Calculated properties

According to mTASK, 1T-PtS2 in P-3m1 has a computed widest gap near the Fermi level of 1.203 eV and a computed gap between filled and empty levels of 1.203 eV. Experiment gives PtS2 (P-3m1) a band gap of 0.95 eV.

At the DFT-LDA level, neutral antisite Te on the I sublattice in Cs2TeCl4I2 in #87 (36-atom host supercell) shows a computed widest gap near the Fermi level of 1.385 eV and a computed gap between filled and empty levels of 0.000 eV.

At the r2SCAN+D3(BJ) level, Hf2Zr2S6TeSe in #8 shows a volume of 24.1 Å³ per atom.

At the r2SCAN meta-GGA level, a P-on-As substitution in AlIn3N3As in #6 (1 in every 4 substituted) (remark: doubtful: the cells may differ in a second way, such as a distortion that only some of them made, so their differences needn't come from the stated change) shows a lattice constant a of 5.634 Å, a lattice constant b of 3.625 Å, a lattice constant c of 6.712 Å, a mean distance from the doped site to its 4 nearest neighbours of 2.460 Å and a change in volume per atom of -2.341 %.

At the DFT (PBEsol) level, a Sr-on-In substitution in NaCl-type indium(II) selenide (1 in every 16 substituted) shows a substitution energy of -2.60 eV.

At the HSE12+SOC level, a neutral La vacancy (10-fold site) in La8Ge5Bi in I-4 (28-atom cell) (remark: doubtful: the average over energy may be far from the value at the Fermi level itself, and can even change the other way) shows a density of states within about 0.4 eV of the Fermi level of 0.301 states/eV per atom.

According to r2SCAN meta-GGA, Al substituting for In (site 2 of 3) in Ba2AgZn3In4 in C222 (1 in 12) has a density of states within about 0.4 eV of the Fermi level of 0.501 states/eV per atom.

At the DFT (PBEsol) level, platinum palladium boride (Pt2PdB) in #63 shows an elastic Debye temperature of 269.1 K.

According to HSE06 hybrid DFT, an Au-on-Zn substitution (site 3 of 3) in Y-Zn compound YZn12 in #12 (1 in every 24 substituted) has a density of states within about 0.4 eV of the Fermi level of 0.207 states/eV per atom.

At the r2SCAN meta-GGA level, the (11-20) surface plane of titanium rhodium carbide (Ti2RhC) in #166 (5.9 Å thick film) shows a density of states within about 0.2 eV of the Fermi level of 0.542 states/eV per atom.

At the PET-OMat-S (machine-learned potential) level, neutral interstitial H in CuAgRb2Br4Cl2 in #139 (40-atom cell, chemical potentials of the pure elements) shows a defect formation energy of 0.01 eV.

According to r2SCAN+SOC, neutral interstitial N in Sc-Pt-Ag compound Sc3Pt2Ag3 in #157 (24-atom host supercell) has a density of states within about 0.4 eV of the Fermi level of 0.483 states/eV per atom.

According to optB88-vdW, neutral antisite Ru on the Pt sublattice in Ru-Co-Pt-Al compound RuCo2PtAl4 in #166 (32-atom host supercell) has a density of states within about 0.4 eV of the Fermi level of 0.323 states/eV per atom.

According to r2SCAN meta-GGA, a neutral vacant In site (site 4 of 4) in Ca-La-In compound CaLa2In9 in #123 (24-atom cell, chemical potentials of the pure elements) has a defect formation energy of 1.08 eV.

At the GAM level, neutral antisite Zn on the Ta sublattice in Ta-Cu-Zn compound TaCu2Zn3 in #123 (24-atom host supercell) shows a density of states within about 0.4 eV of the Fermi level of 0.380 states/eV per atom.

According to r2SCAN meta-GGA, a (100) film of BaZn2InSn (about 9 Å thick (on the ordered crystal's own axes), with Tl for the outermost In) (remark: doubtful) has a density of states within about 0.2 eV of the Fermi level of 0.383 states/eV per atom.

At the vdW-DF-cx level, the (110) surface plane of Pt-Cu-Al compound PtCuAl in #216 (10.2 Å thick film) shows a density of states within about 0.2 eV of the Fermi level of 0.357 states/eV per atom.

At the DFT (PBEsol) level, Au3FeCr2Hf3Si6 in #22 shows a volume of 15.4 Å³ per atom.

At the rev-vdW-DF2 level, the (311) surface plane of palladium phosphide (Pd2P) in #225 (8.5 Å thick film) shows a density of states within about 0.2 eV of the Fermi level of 0.683 states/eV per atom.

According to r2SCAN meta-GGA, Fe3RhCo2 in P4/mmm has a net moment of 2.29 μB per atom.

According to DFT-LDA, the Y-Ni-Zn compound YNiZn3 in #11 has a density of states within about 0.2 eV of the Fermi level of 0.642 states/eV per atom.

At the r2SCAN meta-GGA level, cobalt chromium iron oxide (CoCrFeO4) in #74 (remark: not the ground state) shows a lattice constant a of 5.870 Å, a lattice constant b of 5.923 Å and a lattice constant c of 8.422 Å.

According to DFT (PBEsol), a (001)-cut slab of lutetium vanadate (~8 Å thick, indexed on the ordered crystal's axes, outermost O replaced by Se) has a density of states within about 0.2 eV of the Fermi level of 0.401 states/eV per atom, a spin polarisation near the Fermi level of 78.45 % and a largest spin moment on one atom of 0.805 μB.

According to HSE06 hybrid DFT, an Al-on-Si substitution in InNaSi2O6 pyroxene (1 in every 8 substituted) has a lattice constant a of 10.02 Å, a lattice constant b of 9.187 Å, a lattice constant c of 5.448 Å, a mean distance from the doped site to its 4 nearest neighbours of 1.750 Å and a change in volume per atom of 1.710 %.

At the r2SCAN meta-GGA level, the (010) surface of MgSn5Te6 in C2/m (19.8 Å film) shows a computed band gap of 0.48 eV.

At the HSE06 hybrid DFT level, the (010) surface plane of ZnSr2GeN in #11 (3.8 Å thick film) (remark: doubtful: it includes the strain energy of another functional's geometry) shows a surface energy of 0.61 J/m².

According to DFT (PBEsol), lithium barium niobium oxide (Li2BaNb2O7) in #139 has a lattice constant a of 3.984 Å and a lattice constant c of 17.96 Å.

According to DFT-LDA, the (10-10) surface plane of barium palladium oxide (BaPdO3) in #186 (19.6 Å thick film) has an electron affinity of 2.27 eV.

At the DFT-LDA level, the (010) surface plane of Ag-Cu compound Ag7Cu2 in #2 (9.6 Å thick film) (remark: doubtful) shows a density of states within about 0.2 eV of the Fermi level of 0.328 states/eV per atom.

At the DFT (PBEsol) level, a (010)-cut slab of Fe-Pd compound FePd5 (roughly 11 Å in thickness, outermost Pd sites occupied by Pt) (remark: doubtful) shows a density of states within about 0.2 eV of the Fermi level of 0.960 states/eV per atom.

At the r2SCAN meta-GGA level, Sn substituting for Si in Hf5Si3 in P63/mcm (1 in 18) shows a density of states within about 0.4 eV of the Fermi level of 0.455 states/eV per atom.

At the DFT (PBEsol) level, Ni6ZnCdO14 in R3 shows a volume of 10.7 Å³ per atom.